First-principles data

Pb3BiV3O12 [Cc]
functional: PBEsol
atomic volume: 16.4 Å^3/atom